When MgAgAl in Imma is calculated with DFT-r2SCAN, the principal component of the electric field gradient at the magnesium site is -0.31 ×10²¹ V/m², the Mg quadrupolar asymmetry parameter η$_{Q}$ is 0.69, the Mg quadrupolar coupling constant C$_{Q}$ (absolute value) is 1.48 MHz, the position of the highest-frequency peak in the magnesium NQR spectrum is 0.413 MHz, the principal component of the electric field gradient at the silver site is -3.51 ×10²¹ V/m² and the Ag quadrupolar asymmetry parameter η$_{Q}$ is 0.14.

We ran r²SCAN+rVV10 on Na$_{3}$YI$_{6}$ in C2 and found that its principal component of the electric field gradient at the yttrium site is -0.85 ×10²¹ V/m² and its Y quadrupolar asymmetry parameter η$_{Q}$ is 0.61.

When ThPt4Ge12 in Im-3 is calculated with DFT-r2SCAN, the principal component of the electric field gradient at the thorium site is 0.00 ×10²¹ V/m², the principal component of the electric field gradient at the germanium site is 6.20 ×10²¹ V/m², the Ge quadrupolar asymmetry parameter η$_{Q}$ is 0.27, the Ge quadrupolar coupling constant C$_{Q}$ (absolute value) is 29.4 MHz and the position of the highest-frequency peak in the germanium NQR spectrum is 4.86 MHz.

We ran r²SCAN+U+rVV10 on KPb$_{2}$MnBr$_{8}$ in P2/m and found that its principal component of the electric field gradient at the manganese site is 1.69 ×10²¹ V/m², its Mn quadrupolar asymmetry parameter η$_{Q}$ is 0.30, its Mn quadrupolar coupling constant C$_{Q}$ (absolute value) is 13.5 MHz and its position of the highest-frequency peak in the manganese NQR spectrum is 3.98 MHz.